First-principles data

formula	symmetry	system	theory	remark	result
tetragonal DyAsO<sub>4</sub>	I4<sub>1</sub>/amd	(110) face, 5.0 Å thick	DFT-PBEsol	doubtful	calculated bandgap 0.00 eV
Ba9Ga4	I4/m	(001) surface, 8.4 Å film	HISS	-	calculated bandgap 0.00 eV
orthorhombic MgSc<sub>2</sub>In	Cmcm	neutral Mg monovacancy (V<sub>Mg</sub>), 32 atoms/cell	DFT-r2SCAN	-	average outward breathing displacement of the defect's nearest neighbours -0.058 Å; maximum host-atom displacement Δr<sub>max</sub> 0.149 Å
beta-Y2Si2O7	C2/m	B substituting for Si, 1 in 6	r²SCAN+rVV10	-	total spin moment m<sub>s</sub> of the cell 1 Bohr magnetons; largest atomic spin magnetic moment 0.553 Bohr magnetons
Sr3Ag2Zn2P4	P-3m1	As substituting for P (3-fold site), 1 in 12	DFT-r2SCAN	-	density of states within about 0.4 eV of the Fermi energy 0.070 states/eV per atom
hexagonal LuPdAl	P-62m	(10-10) face, 6.2 Å thick	DFT-PBEsol	-	work function 3.26 eV
tetragonal Pd<sub>5</sub>AgSi	P4/mmm	Cd on the Ag site (Cd<sub>Ag</sub>), 1 of 4 replaced	PET-MAD-S 1.6 (machine-learned potential)	-	energy of substitution -1.16 eV
tetragonal LaPdGeN	P4/nmm	(100) face, 5.9 Å thick	vdW-DF-cx	-	work function 2.86 eV
rhombohedral LiSr<sub>3</sub>NbO<sub>6</sub>	R-3c	-	GW (G0W0@r²SCAN)	-	calculated largest energy gap near the Fermi level 5.186 eV; calculated gap between the highest occupied and lowest unoccupied levels 5.186 eV
hexagonal Zr<sub>2</sub>In	P6<sub>3</sub>/mmc	neutral Zr monovacancy (V<sub>Zr</sub>) (14-fold site), 36 atoms/cell	AM05	-	density of states within about 0.4 eV of the Fermi energy 1.014 states/eV per atom
HfO2	P42/nmc	Rh substituting for Hf, 1 in 8	DFT-HSE06	-	c-axis length 5.205 Å; ⟨d⟩ from the doped site to its 4 NNs 1.975 Å; atomic volume change ΔΩ/Ω<sub>0</sub> 0.841 %
cubic Fr<sub>2</sub>NiF<sub>6</sub>	Fm-3m	neutral H interstitial (H<sub>i</sub>), supercell size: 36 atoms, reference: pure elements	rMS-RPBEl	doubtful: it includes the strain energy of another functional's geometry	defect formation energy 2.44 eV